DFT results

Within r²SCAN+rVV10, a shorted capacitor of polar (Pca21) HfO2 (111) between Ru(0001) electrodes (6 cation planes thick, hcp Ru strained to fit the film, abrupt single-domain model, polarization counted from cubic fluorite, with 1/2 O removed and 1/2 F added for each outermost cation at its top interface, polarized away from the top interface) (remark: not checked against measurements; includes any change in the interface's reconstruction) is found to have an energy change from the stoichiometric interface (relative to O2 and F2 at 0 K, uncorrected) of -0.10 eV per O replaced.